Calculated properties

r2SCAN+U gives MnTi2SbO8 (space group Cmmm, no. 65) a 11 component of the elastic stiffness tensor in Voigt notation of 447 GPa, a 12 component of the elastic stiffness tensor in Voigt notation of 8.4 GPa, a 13 component of the elastic stiffness tensor in Voigt notation of 150 GPa, a 22 component of the elastic stiffness tensor in Voigt notation of 392 GPa, a 23 component of the elastic stiffness tensor in Voigt notation of 124 GPa and a 33 component of the elastic stiffness tensor in Voigt notation of 471 GPa.